DFT results

We ran DFT-r2SCAN on tetragonal TaNb$_2$Rh$_3$ in P4/mmm and found that its N(E$_F$) with SOC is 0.76 per eV per atom and its cohesive energy with SOC is 6.47 eV per atom.

When monoclinic Rb$_4$As$_2$S$_5$ in Cm is calculated with r2SCAN+rVV10, the ⟨V$_{Bader}$⟩(Rb) is 28.5 Å^3, the ⟨V$_{Bader}$⟩(As) is 26.7 Å^3 and the ⟨V$_{Bader}$⟩(S) is 35.8 Å^3.

We ran DFT-r2SCAN on KVP2S7 in C2 and found that its average spin moment per V atom including induced moments is 2 μ_B.

We ran DFT-r2SCAN on hexagonal Hf$_3$Zr$_3$ZnSb$_2$ in P$\bar{6}$2m and found that its real part of the dielectric function at 633 nm is 3.8 and its imaginary part of the dielectric constant at a wavelength of 633 nm is 19.

We ran DFT-r2SCAN on tetragonal LaRh$_2$GaSn in P4/nmm and found that its ΔE$_f$ is -0.83 eV per atom.

When monoclinic Ca$_2$PdInO$_6$ in P2$_1$/c is calculated with DFT-r2SCAN, the calcium 3d density of states at the Fermi energy per eV per calcium atom is 0.052, the palladium 4d density of states at the Fermi energy per eV per palladium atom is 1.09, the indium 5s density of states at the Fermi energy per eV per indium atom is 0.008, the indium 5p density of states at the Fermi energy per eV per indium atom is 0.016 and the oxygen 2p density of states at the Fermi energy per eV per oxygen atom is 0.56.

We ran DFT-r2SCAN on orthorhombic La$_6$Pd$_2$Sn in Immm and found that its lanthanum 5d density of states at the Fermi energy per eV per lanthanum atom is 1.03, its lanthanum 4f density of states at the Fermi energy per eV per lanthanum atom is 0.10, its palladium 4d density of states at the Fermi energy per eV per palladium atom is 0.13, its tin 5s density of states at the Fermi energy per eV per tin atom is 0.027 and its tin 5p density of states at the Fermi energy per eV per tin atom is 0.31.

When Sc4PS3 in Cmmm is calculated with DFT-r2SCAN, the principal EFG component V$_{zz}$ at the P site is 0.14 ×10²¹ V/m² and the EFG asymmetry (P) is 0.47.

When triclinic KNa$_2$BaFeTi$_3$Si$_4$O$_{18}$ in P1 is calculated with r2SCAN+U, the 3d-projected electron count per Ti site in the occupied bands is 1.9, the VBM-referenced center of mass of the occupied Ti 3d partial DOS is -3.38 eV, the 3p-projected electron count per Si site in the occupied bands is 0.9, the VBM-referenced center of mass of the occupied Si 3p partial DOS is -4.76 eV, the 2p-projected electron count per O site in the occupied bands is 5.1 and the VBM-referenced center of mass of the occupied O 2p partial DOS is -2.92 eV.

We ran DFT-r2SCAN on orthorhombic Ba$_8$IrPdPt$_2$ in Cmmm (remark: metallic, and in good metals electrons carry most of the heat) and found that its K/μ is 2.21, its longitudinal sound velocity is 2.64 km/s, its transverse acoustic velocity is 1.40 km/s, its average sound velocity is 1.56 km/s, its Debye temperature θ$_D$ is 133 K and its κ$_L$,min is 0.25 W/(m·K).

We ran r2SCAN shifted to the HSE06 gap on NpTa2N5 in Cmcm and found that its refractive index n (λ → ∞) is 2.98, its ε$_{inf}$ is 8.90, its n(589 nm) is 3.44, its birefringence Δn at long wavelengths is 0.195, its birefringence (λ = 589 nm) is 0.440 and its absorption threshold for vertical transitions at α = 1 μm⁻¹ is 2.08 eV.

We ran DFT-r2SCAN on cubic BaRhP in P2$_1$3 and found that its average Bader charge of Ba is 1.25 e, its average Bader charge of Rh is -0.57 e and its average Bader charge of P is -0.68 e.